- TaAl (P4/mmm), +1% uniaxial strain along [001]: PET-OMat-S (machine-learned potential) lowest q = 0 optical phonon frequency ν_opt (minus sign if imaginary) 211.0 cm⁻¹
- Fe₃PtNi₄ (P4/mmm): MACE-MPA-0 (machine-learned potential) lowest q = 0 optical phonon frequency ν_opt (minus sign if imaginary) 103.3 cm⁻¹
- Ta₄Co₇Ag (C2/m): EAM (force field) lowest q = 0 optical phonon frequency ν_opt (minus sign if imaginary) -66.14 cm⁻¹
- hexagonal diamond silicon (P6₃/mmc), +1% uniaxial strain along [1-100], other dimensions held: LDA lowest q = 0 optical phonon frequency ν_opt (minus sign if imaginary) 99.91 cm⁻¹